Mo3W [Pm-3n] (lattice fixed to that of Ta3W) was studied in PBEsol (remark: doubtful), where its density of electronic states g(E) within roughly 0.2 eV on either side of the Fermi level equals 0.551 states/eV per atom.
Mg5Co [P4/mmm] was studied in WC, where its density of electronic states g(E) within roughly 0.2 eV on either side of the Fermi level equals 0.494 states/eV per atom.
MnPt2 [Immm] was studied in SCAN (remark: not the ground state), where its density of electronic states g(E) within roughly 0.2 eV on either side of the Fermi level equals 0.962 states/eV per atom, its mean Fermi speed equals 3.738 10⁵ m/s, its spin polarisation of the electronic states near the Fermi level equals 31.55 % and its largest local magnetic moment (spin contribution) equals 3.956 μ_B.
Ba2Zn3 [R-3m] (lattice fixed to that of Ba2Au3) was studied in HSE06, where its density of electronic states g(E) within roughly 0.2 eV on either side of the Fermi level equals 0.944 states/eV per atom.
Within HSE06, Fe3Co4Ge [P4/mmm] (at 8 GPa) is found to have a density of electronic states g(E) within roughly 0.2 eV on either side of the Fermi level of 0.128 states/eV per atom, a spin polarisation of the electronic states near the Fermi level of 98.62 % and a largest local magnetic moment (spin contribution) of 3.318 μ_B.
Within LAK, WC-type ZrSe [P-6m2] is found to have a density of electronic states g(E) within roughly 0.2 eV on either side of the Fermi level of 0.085 states/eV per atom.
Zr2N [P4_2/mnm] was studied in LDA (VWN), where its density of electronic states g(E) within roughly 0.2 eV on either side of the Fermi level equals 0.534 states/eV per atom.
SrAlLaIn [P4mm] was studied in PBEsol, where its density of electronic states g(E) within roughly 0.2 eV on either side of the Fermi level equals 0.700 states/eV per atom, its G_Hill equals 22.33 GPa, its polycrystalline Young's modulus (Hill) equals 56.66 GPa, its elastic stiffness c11 equals 54.83 GPa, its elastic stiffness c12 equals 29.50 GPa and its elastic stiffness c13 equals 36.50 GPa.
VW [Cmmm] was studied in r²SCAN, where its density of electronic states g(E) within roughly 0.2 eV on either side of the Fermi level equals 0.915 states/eV per atom, its mean Fermi speed equals 4.902 10⁵ m/s, its unscreened plasma energy averaged over polarisation directions equals 7.185 eV and its orientation-averaged ρλ product equals 5.909 10⁻¹⁶ Ω m².
Within PBEsol+SOC, CrP [I4_1md] is found to have a density of electronic states g(E) within roughly 0.2 eV on either side of the Fermi level of 0.965 states/eV per atom.
SrRu2P2 [I4/mmm] was studied in HISS, where its density of electronic states g(E) within roughly 0.2 eV on either side of the Fermi level equals 0.213 states/eV per atom.
NbCdGa2 [P4/mmm] was studied in r²SCAN, where its density of electronic states g(E) within roughly 0.2 eV on either side of the Fermi level equals 0.564 states/eV per atom and its mean Fermi speed equals 4.756 10⁵ m/s.
VW3 [P4/mmm] was studied in PBEsol, where its density of electronic states g(E) within roughly 0.2 eV on either side of the Fermi level equals 0.388 states/eV per atom, its mean Fermi speed equals 7.207 10⁵ m/s, its G_Hill equals 133.3 GPa, its polycrystalline Young's modulus (Hill) equals 347.6 GPa, its unscreened plasma energy averaged over polarisation directions equals 6.726 eV and its intraband plasma frequency ωp (E ∥ ab) equals 6.662 eV.
Within LDA, Sc2CdGa [Fm-3m] is found to have a density of electronic states g(E) within roughly 0.2 eV on either side of the Fermi level of 0.808 states/eV per atom and a mean Fermi speed of 2.561 10⁵ m/s.
Within PBEsol, RuRhAl [Cmcm] is found to have a density of electronic states g(E) within roughly 0.2 eV on either side of the Fermi level of 1.047 states/eV per atom.
Within r²SCAN, Zn2SeTe [R-3m] is found to have a density of electronic states g(E) within roughly 0.2 eV on either side of the Fermi level of 0.277 states/eV per atom.